First-principles data

ceria (CeO₂) (Fm-3m) was studied in r2SCAN, where its BTE-calculated LTC along the a axis at room temperature using r2SCAN equals 13.94 W/mK, its b-axis lattice thermal conductivity at room temperature from the Boltzmann transport equation with r2SCAN equals 13.94 W/mK, its c-axis phonon thermal conductivity κph at room temperature (Boltzmann transport equation, r²SCAN meta-GGA) equals 13.94 W/mK, its phonon mean-free-path at a normalised accumulated thermal conductivity of 0.5 at room temperature (Peierls–Boltzmann equation, r²SCAN) equals 9.2 nm, its direction-averaged phonon thermal conductivity of the isotopically pure crystal at room temperature from the Boltzmann transport equation with r2SCAN equals 13.96 W/mK and its four-phonon scattering fraction for heat-carrying modes at room temperature from the Boltzmann transport equation with r2SCAN equals 4.7 %. In experiments on it, the thermal conductivity is 11.7 W/(m K) (320 K).
hexagonal Al₄SiC₄ was studied in r2SCAN, where its G equals 136 GPa and its Young's modulus (Y) equals 325 GPa.